Calculated properties

PtRh2Re in No. 123, (001) facet
functional: RPBE
RPBE adsorption energy of N: 0.16 eV
RPBE adsorption energy of O: 0.77 eV
ΔE_N* − ΔE_O* (RPBE): -0.61 eV